Simulation summary

α-cristobalite SiO2(101) with 4.9 single silanols per nm², C atom (in a molecule with no bond to the surface; bonded to H, 2 C and Ir; one of 8 alike) of intact adsorbed (1,3-cyclohexadiene)(methylcyclopentadienyl)iridium, coverage 0.61 per nm² by HSE06 ΔSCF on r2SCAN+rVV10 geometries (remark: not checked against measurements) -> core-level C 1s binding-energy shift (relative to C bonded to H, 2 C and Ir in gaseous Ir(MeCp)(chd), a mean over 8 such atoms) 0.05 eV